| Crystal | Symmetry | System | Method | Remark | Result |
|---|---|---|---|---|---|
| α-quartz SiO₂(0001) surface with a geminal silanol density of 9.7 nm⁻² | - | ordered monolayer of the aminosilane C10H17NSi (O-H* + R-SiMe2(NMe2) → O-SiMe2R* + HNMe2, R = phenyl), Γ = 3.25 molecules nm⁻², 2/cell | BEEF-vdW on rev-vdW-DF2 geometries | this kind of calculation missed its lab check; such changes were mostly too negative; includes a rearrangement of the surface | coating-induced vacuum level shift without band bending -1.45 eV |
| Pd ad-cluster of 5 atoms on Ta(110) | - | minimum-energy surface-parallel geometry | r2SCAN+rVV10 | - | smallest Pd-Pd separation within the cluster 2.83 Å; d_min(Ta_surf) 2.57 Å; net Bader charge of the cluster -3.54 e; cluster-projected net spin moment, Hirshfeld scheme 0.0 μ_B; E_adh, frozen free-cluster reference (positive = bound) 23.44 eV |
| Mn-doped polar orthorhombic HfO₂ (Pca2₁) with Mn on 3.12% of cation sites and charge-compensating vacancies on 1.56% of O sites | - | σ = 0, Hf₃₁MnO₆₃ SQS (one configuration), monodomain, direction 1 = longest axis, direction 3 = +P defined from the fluorite structure | PBEsol | not checked against measurements | d33 -1.7 pm/V; d31 -2.5 pm/V; d32 -2.1 pm/V; d15 -2.6 pm/V; d24 7.6 pm/V; effective piezoelectric coefficient d33,f of a clamped film along c -3.22 pm/V |
| ZnInGaO4 | R3m | Li on In's site | HSE06 | the host's gap may be too narrow | (2+/+) double donor level above the valence band 0.76 eV; (2+/+) double donor level below the conduction band 2.29 eV; (−/2−) double acceptor level above the valence band 1.16 eV; (−/2−) double acceptor level below the conduction band 1.90 eV |
| α-Al₂O₃ | - | Os on the Al site (Os(Al)), total spin moment of 1 μB in the 0 charge state and 0 μB in the -1 charge state | DD-r2SCAN | such values missed their lab check | relaxation energy in charge state 0, from the equilibrium geometry of charge state -1 1.19 eV; Huang–Rhys factor S for relaxation in charge state 0 from the geometry of charge state -1 16; effective phonon energy ħΩ in charge state 0, along the 0/-1 configuration coordinate 67 meV; relaxation energy in charge state -1, from the equilibrium geometry of charge state 0 1.15 eV; Huang–Rhys factor S for relaxation in charge state -1 from the geometry of charge state 0 15; effective phonon energy ħΩ in charge state -1, along the 0/-1 configuration coordinate 64 meV |
| clean Si(111)-2×2 with adatoms | - | band of the wag of SiH2 bonded to Cl and Si (one mode per cell) at the reacting site after the step SiH2Cl2(g) → SiH2Cl* + Cl* (at an adatom and the nearest rest atom (bare Si and bare Si)), 1.5 nm² supercell | PBEsol | not checked against measurements; the product may have lower forms; rough, from few k-points | infrared intensity per cell, sum of the two in-plane polarizations 35 km/mol |
| pristine W(110) | - | reaction Hf(OtBu)4 → C16H35HfO4* + H* (by C-H scission; Hf(OtBu)4 = tetrakis(tert-butoxo)hafnium) at a full inhibitor layer of 3-hexyne (bound by hexyne → C6H9* + ½ H2; 3.4 per nm²), less one molecule per cell,, cell footprint 1.48 nm², gas pressure set to 10 Pa | transition-state theory on optB88-vdW//r2SCAN+rVV10 | not checked against measurements; an unconfirmed saddle; with estimated vibrations | log10 of the backward rate constant (s⁻¹) at 250 °C 3.7; log10 of the reaction probability per surface collision at 250 °C -9.2 |
| amorphous gallium-zinc oxide (1:2 Ga:Zn) | - | Zn atom (bonded to 4 O; to 5 O without the defect; 3.85 Å from the defect) at an O vacancy holding one H (charge +1; as H on metal; the missing O was bonded to 2 Ga and 1 Zn; nearest metals Ga at 1.7 Å, Zn at 2.9 Å, Ga at 3.0 Å, Zn at 3.4 Å and Zn at 3.4 Å) | LAK on r2SCAN geometries | such values missed their lab check; a learned potential made the glass | ⁶⁷Zn NMR quadrupolar coupling parameter C_Q -27.4 MHz |
| bare Si(001)-2×1 capped with three atomic layers of Ge | - | reaction Ge2H6(g) → GeH3* + GeH3* (dissociative adsorption; the two halves go to facing atoms of two dimer rows) at whichever two nearby dimer atoms give the lowest path (bare Ge and bare Ge), surface cell area 2.36 nm² | HSE06-D3(BJ)//r2SCAN+rVV10 | r2SCAN+rVV10 missed its lab check on barriers | forward reaction barrier from the adsorbed state 0.60 eV; transition-state energy relative to the separated reactants -0.17 eV; E_a,rev 1.44 eV; max(E_j − E_i) over all states i and later states j of the reaction path 0.60 eV |
| reaction Mo(CH2CHCHCH2)3(g) + 3/2 (CH3)2NNH2(g) → Mo(s) + 3/2 CH3NCH2(g) + 21/4 C2H4(g) + 3/2 HCN(g) | - | - | rev-vdW-DF2 | this method missed its lab check, putting depositions too far uphill | ΔE_rxn (electronic) 2.83 eV; reaction free energy at 200 °C with each gas at 1 bar -2.46 eV; reaction free energy at 300 °C with each gas at 1 bar -3.46 eV; reaction free energy at 400 °C with each gas at 1 bar -4.44 eV |
| Ru(0001) with one fcc-bound H atom per top-layer Ru atom | - | C atom (in C6H16N, which has no bond to the surface; bonded to 2 H, N and C; one of 3 alike) of reacted NEt3 (turned into C6H16N (with H from the slab, with no bond to the surface)), adsorbed at an areal density of 0.99/nm² | PBEsol ΔSCF on r2SCAN+rVV10 geometries | its lab check passed, but had no case like this; other products may be lower; the hole is probably overscreened in this small cell; a charge-transfer final state, so the main line may lie higher | C 1s core-level binding energy relative to E_F (calibrated against one experimental peak) 287.62 eV |
| amorphous indium gallium zinc oxide (In:Ga:Zn = 1:1:4 in atomic ratio) with interstitial chlorine | - | mean over sites, Fermi level at the conduction band minimum, against ½Cl₂ | DD-PBE0 | a learned potential made the glass; not checked against measurements | formation energy in charge state -1 -1.58 eV |
| the aqueous cleavage of the Sn-O bond of Sn(OH)3-OSn(OH)3 (a cluster model of SnO2) by OH⁻ | - | no further explicit waters, etchant at 1 mol/L, hydrolysis | r2SCAN-D4/SMD//B3LYP-D4 | this method missed its lab check; includes the metal's uptake of water; the metal may hold too few waters; with so few waters the separated reactants lie too high, so the etchant seems too reactive; forms with a further bridge, which can be much lower, were left out | Gibbs energy change ΔG for forming the prereaction complex from the separated reactants at 25 °C -132.5 kJ/mol; relative Gibbs free energy of the Sn–O cleavage TS at 25 °C (separated reactants = 0) -36.5 kJ/mol; ΔG(separated reactants → product complex) at 25 °C -50.7 kJ/mol |
| monoclinic HfO₂, space group P21/c, doped with gadolinium (6.25% of cation sites) and containing 1.56% compensating oxygen vacancies | - | coherent with the (001) plane of the polar phase at +2% biaxial strain, in its own most stable orientation, one SQS supercell (Hf₃₀Gd₂O₆₃) | LDA | not checked against measurements; 4f levels left out | computed energy band gap (counting any defect levels) 3.76 eV |
| Cu(acac)2 adsorbed on Al-terminated θ-CuAl2(001) precovered with 15.9 Al per nm² | - | 1.83 nm² cell, acac: acetylacetonate | rev-vdW-DF2 | this method missed its lab check on clean surfaces; a bond is so stretched that an adsorbate may be little more than its pieces; an adsorbed state may be short-lived; it may split as it lands | E_ad (negative = bound) -4.30 eV; E_ads − E_ads(clean surface), positive if weaker 0.12 eV |
| Ge(001)-(2×1) with all other surface sites capped by H | - | reaction SnH4(g) → SnH3* + H* (dissociative adsorption) at the two atoms of one dimer (bare Ge and bare Ge), surface cell area 2.56 nm² | r2SCAN+rVV10 | not checked against measurements | adsorption energy prior to reaction, negative for binding -0.56 eV; E(product) − E(separated reactants) -2.06 eV |
| fcc-Rh(111)/bcc-Ta(110) (4 ML)/fcc-Rh(111) junction | - | films in order from the bottom, supercell of 11/9/11 surface cells, strained ≤ 0.4% to match, close-packed rows of each film at 5° then 5° to those of the film below, no misorientation between the two leads | r2SCAN | this method missed its lab check; an idealized interface; it has moments that may be an artifact | Dupré work of adhesion of the Ta/upper Rh interface 5.61 J m-2 |
| amorphous indium-gallium oxide (1:5 In:Ga) | - | O atom (bonded to 3 Ga; 3.71 Å from the defect) at an O vacancy (charge 0; the missing O was bonded to 3 Ga; nearest metals Ga at 1.5 Å, Ga at 1.6 Å, Ga at 2.2 Å, Ga at 3.5 Å and Ga at 3.9 Å) | r2SCAN | not checked against measurements; a learned potential made the glass; with the core hole its sign may differ | initial-state contribution to the O 1s binding energy shift from the average over O atoms in the defect-free film 1.00 eV; initial-state oxygen 1s core-electron binding energy minus that of the same atom without the defect -0.01 eV |
| baddeleyite-type HfO₂ | - | H interstitial (Hᵢ), charge state -1, free-carrier scattering neglected, directionally averaged | HSE06 (partly with r2SCAN force constants) + T-matrix and Boltzmann transport | the same calculation in r2SCAN missed its lab check on dopants that give free carriers; the defect's scattering is probably a little low; the host's anharmonic force constants fit less well than usual | defect concentration n_d that lowers κ_L by 10% at 300 K 6.9e+19 per cm³ |
| a shorted capacitor of tetragonal (P4mm) PbZr0.5Ti0.5O3 (001) between SrO-ended SrNbO3(001) electrodes | - | 17 cation planes thick, ending in (Zr,Ti)O2, ordered alloy, cubic perovskite SrNbO3 strained to fit the film, abrupt single-domain model | r2SCAN+rVV10 | not checked against measurements; carriers spilled into the film in r2SCAN+rVV10, so barriers and fields reflect a pinned band edge, not the interface | out-of-plane polarization of the mid-film structure, evaluated at zero field 76.8 μC/cm2 |
| amorphous In-Zn oxide (In:Zn = 1:2) | - | O atom (bonded to 1 In and 3 Zn; 2.74 Å from the defect) at an O vacancy holding two H (charge +2; as one H on metal and a hydroxyl; the missing O was bonded to 2 In and 2 Zn; nearest metals Zn at 1.9 Å, In at 2.0 Å, In at 2.3 Å, Zn at 3.0 Å and Zn at 3.5 Å) | r2SCAN | such values missed their lab check; a learned potential made the glass | nuclear quadrupole coupling constant C_Q of ¹⁷O -2.47 MHz; asymmetry η_Q of the quadrupole coupling tensor 0.87 |
| substitutional Al on the Si site 4.6 Å below the Si/Ti-terminated C54-TiSi₂(131) surface | - | shortest axis a, longest axis c | BEEF-vdW on rescaled rev-vdW-DF2 geometries | the same calculation in rev-vdW-DF2 missed its lab check on pure metals | energy to replace one silicon atom with aluminum using the elemental solids as reservoirs 0.40 eV |
| gaseous RuClBr2 | - | name: dibromochlororuthenium | ωB97M-V//ωB97X-D3(BJ) | not checked against measurements | vertical IP 9.55 eV; E(neutral) − E(anion) with both at the neutral equilibrium geometry 3.17 eV; electron affinity E(optimized neutral) − E(optimized anion) 3.91 eV; E(neutral) − E(anion) at the anion's equilibrium geometry 4.39 eV |
| surface reaction CH₂CHCH₂* → CH₂CHCH* + H* on the Si-terminated MnP-type RhSi(011) surface (axes b < a < c) | - | - | r2SCAN+rVV10//rev-vdW-DF2 | not checked against measurements | reaction energy relative to isolated adsorbed species, without coadsorbate interactions 0.05 eV |
| gas-phase reaction MgEt2 + H2O → MgEt(OH) + C2H6 | - | - | transition-state theory on ωB97M-V//PBE0-D3(BJ) | not checked against measurements; the reactants first form a complex; the barrier from the reactants' complex may be much higher | log10 of the rate per molecule in s⁻¹ at a co-reactant partial pressure of 100 Pa and 200 °C 6.4; log10 of the rate per molecule in s⁻¹ at a co-reactant partial pressure of 100 Pa and 300 °C 5.8; log10 of the rate per molecule in s⁻¹ at a co-reactant partial pressure of 100 Pa and 400 °C 5.4 |
| Cu | Fm3̄m | self-supporting film (orientation (100), thickness 0.72 nm), slab of 4 atomic layers, ordered N adlayer (7.8 atoms/nm²) on the top surface, 300 K, transport along [011] | PBEsol on rescaled r2SCAN geometries | not checked against measurements | ballistic Landauer conductance per unit width at μ − E_F = -0.2 eV 5.54 G₀/nm; ballistic Landauer conductance per unit width at μ − E_F = -0.1 eV 5.15 G₀/nm; ballistic Landauer conductance per unit width at μ − E_F = +0.1 eV 5.10 G₀/nm; ballistic Landauer conductance per unit width at μ − E_F = +0.2 eV 5.32 G₀/nm |
| boron interstitial at the coincident-site interface joining Al₃Sc(111) to the N-terminated WC-type TaN(0001) face | - | one solute per 0.87 nm² of interface, lattice-matched at 1:4 surface cells with a 0° twist, mismatch strain of -1.6% and -1.6% taken up by TaN | PBEsol | the same calculation in r2SCAN missed its lab check; an idealized interface, with no sites tried inside the TaN; the conductor would break within itself first; the fracture surfaces are metastable | Rice-Wang embrittlement energy per solute atom, signed negative for embrittlers and positive for cohesion enhancers, solute ending up on the Al₃Sc fracture surface -1.07 eV |
| amorphous oxide with a metal composition of In:Ga:Zn = 5:1:6 | - | O atom (neighbours Ga at 1.86 Å (which has 4 O), Zn at 1.99 Å (4 O), Zn at 2.00 Å (5 O), In at 2.42 Å (6 O); 2.08 Å from the defect) at an O vacancy (charge +2; the missing O was bonded to 2 In and 2 Zn; nearest metals Zn at 2.3 Å, In at 2.4 Å, Zn at 2.5 Å, In at 2.6 Å and Zn at 3.0 Å) | HSE06 ΔSCF on r2SCAN geometries | not checked against measurements; a learned potential made the glass; without the cell's charged background, about 0.2 eV higher per unit of positive charge | O 1s XPS binding energy shift vs. the mean over O atoms in the defect-free film 0.56 eV |
| gas-phase reaction CoI2 + SiH4 → CoHI + SiH3I | - | - | transition-state theory on ωB97M-V//PBE0-D3(BJ) | not checked against measurements; the saddle lies below the separated products; spin-orbit coupling is treated only roughly; oxidative addition wasn't searched | log10 of the rate per molecule in s⁻¹ at a co-reactant partial pressure of 100 Pa and 200 °C -5.2; log10 of the rate per molecule in s⁻¹ at a co-reactant partial pressure of 100 Pa and 300 °C -3.5; log10 of the rate per molecule in s⁻¹ at a co-reactant partial pressure of 100 Pa and 400 °C -2.4 |
| amorphous oxide with a metal composition of In:Ga:Zn = 3:1:2 | - | Zn atom (bonded to 4 O; 3.99 Å from the defect) at interstitial H (charge +1; as a hydroxyl; nearest metals In at 2.6 Å, In at 2.7 Å, In at 2.8 Å, Ga at 2.8 Å and In at 2.9 Å) | r2SCAN | such values missed their lab check; a learned potential made the glass | ⁶⁷Zn NMR quadrupolar coupling parameter C_Q 17.6 MHz; asymmetry η_Q of the quadrupole coupling tensor 0.71 |
| aqueous cleavage of the Si-O bond of Si(OSiH3)2(SiH3)-OSiH3 (a cluster model of silicon's native oxide) by HF | - | 3 additional explicit water molecules, 1 M etchant, associative mechanism | PBE0-D3(BJ)/SMD//B3LYP-D4 | this method missed its lab check | maximum Gibbs energy rise from the reactants or any minimum to a later transition state at 25 °C 62.3 kJ/mol; log10(k_Eyring/s⁻¹) per bond at 25 °C with 1 mol/L etchant 1.9 |
| neutral K atom interacting with a neutral Cd atom in vacuum | - | energies in the center-of-mass system, classical scattering by the repulsive branch of the lowest state identified | scalar-relativistic Hartree-Fock | not checked against measurements | elastic momentum-transfer cross section Q_m at 100 eV 4.42 Å²; elastic momentum-transfer cross section Q_m at 300 eV 2.58 Å²; elastic momentum-transfer cross section Q_m at 1000 eV 1.37 Å²; elastic momentum-transfer cross section Q_m at 3000 eV 0.677 Å² |